Within r2SCAN+rVV10, Ti2Nb2Hg in I4/mmm is found to have a net magnetic moment μ of 0.0 μB/atom. PdAg5HgIn in P4/mmm was studied in r²SCAN, where its net magnetic moment μ equals 0.0 μB/atom. Within r²SCAN, filled skutterudite BaOs₄As₁₂ is found to have a net magnetic moment μ of 0.0 μB/atom. Within PBE, Hf₂ZnC in #194 is found to have a net magnetic moment μ of 0.0 μB/atom. Within r²SCAN, Zr₁₄OsSb in #166 (remark: the magnetic order is undecided) is found to have a net magnetic moment μ of 0.0 μB/atom. Within r2SCAN+D4, bismuth(III) chloride in #155 is found to have a net magnetic moment μ of 0.0 μB/atom. LiCu₂Ge in #225 was studied in r²SCAN, where its net magnetic moment μ equals 0.0 μB/atom. Ba₂Mg(BO₃)₂ in #166 was studied in r²SCAN, where its net magnetic moment μ equals 0.0 μB/atom. LiB5CH5 in P-1 was studied in r²SCAN, where its net magnetic moment μ equals 0.0 μB/atom. Ba₃Sn₂S in #65 was studied in r²SCAN, where its net magnetic moment μ equals 0.0 μB/atom. Within PBEsol, LiMgIn2 in I4/mmm is found to have a net magnetic moment μ of 0.0 μB/atom. Within r²SCAN, Re4Tc in Cmcm is found to have a net magnetic moment μ of 0.0 μB/atom. LiMg₂Pt₂P₂ in #115 was studied in r²SCAN, where its net magnetic moment μ equals 0.0 μB/atom. FrLaO₂ in #122 was studied in r²SCAN, where its net magnetic moment μ equals 0.0 μB/atom. FeRuSi in #164 was studied in PBE, where its net magnetic moment μ equals 0.7 μB/atom. CsMgAuTe₂ in #119 was studied in r2SCAN+rVV10, where its net magnetic moment μ equals 0.0 μB/atom. Li2BaW2O8 in P-3 was studied in r²SCAN, where its net magnetic moment μ equals 0.0 μB/atom. Within r2SCAN+rVV10, Hg₂IBr₃ in #5 is found to have a net magnetic moment μ of 0.0 μB/atom. CuPSe in #36 was studied in r²SCAN, where its net magnetic moment μ equals 0.0 μB/atom. InPS4 in I-4 was studied in r²SCAN, where its net magnetic moment μ equals 0.0 μB/atom. ScNbN₂ in #194 was studied in r2SCAN+rVV10, where its net magnetic moment μ equals 0.0 μB/atom. Within r²SCAN, Dy₂Ga₂As in #194 (remark: 4f moments left out) is found to have a net magnetic moment μ of 0.0 μB/atom. dipotassium monoxide in #194 was studied in HSE06+D3, where its net magnetic moment μ equals 0.0 μB/atom. Within PBEsol, KLa2CuTeS3 in Cmcm is found to have a net magnetic moment μ of 0.0 μB/atom. Ba₂EuS₇ in #5 was studied in r²SCAN (remark: the magnetic order is undecided), where its net magnetic moment μ equals 0.7 μB/atom. Within r2SCAN+rVV10, La3YSnSe3 in Pm-3m is found to have a net magnetic moment μ of 0.0 μB/atom. Within PBEsol, ScMgP₈ in #2 is found to have a net magnetic moment μ of 0.0 μB/atom. Th₃Pa₂SiBi₃ in #193 was studied in r2SCAN+rVV10, where its net magnetic moment μ equals 0.2 μB/atom. Within PBEsol, AgZnScS₃ in #160 is found to have a net magnetic moment μ of 0.0 μB/atom. SrLa3GeSe3 in Pm-3m was studied in r²SCAN, where its net magnetic moment μ equals 0.0 μB/atom. Within r2SCAN+rVV10, BaScInBr₆ in #4 is found to have a net magnetic moment μ of 0.0 μB/atom. Ca₂YAg₃Pb₃ in #187 was studied in PBEsol, where its net magnetic moment μ equals 0.0 μB/atom.